Computed values

Ag5F6 in C2/m, (010) surface, 4.9 Å film / HISS / WF 6.1 eV
AgCu8Sn3 in C2, neutral Cu vacancy (site 3 of 5), 48-atom cell / vdW-DF-C09 / density of electronic states g(E) within roughly 0.4 eV on either side of the Fermi level 0.273 states/eV per atom
Li2NiCuO4 in P2/m, No. 10, neutral Li self-interstitial, 32-atom cell / HSE06 / density of electronic states g(E) within roughly 0.4 eV on either side of the Fermi level 0.140 states/eV per atom
CdO (cadmium(II) oxide), (101)-cut slab, about 10 Å thick, with Zn for the outermost Cd / HISS / calculated minimum direct energy gap 2.911 eV